DFT results

r2SCAN predicts that the silver manganese chromium selenide Ag$_{3}$MnCr$_{2}$Se$_{6}$ (space group C2/m) (remark: metallic, and in good metals electrons carry most of the heat) has a bulk over shear modulus of 3.82, a longitudinal sound speed of 3.89 km/s, a transverse sound speed of 1.71 km/s, a mean sound speed of 1.93 km/s, a Debye temperature of 212 K and a minimum lattice thermal conductivity of 0.55 W/(m K).
r2SCAN+rVV10 gives Sn3TeS2 (space group Immm) a mean Bader charge (Sn) of 0.92 e, a mean Bader charge (Te) of -0.69 e and a mean Bader charge (S) of -1.03 e.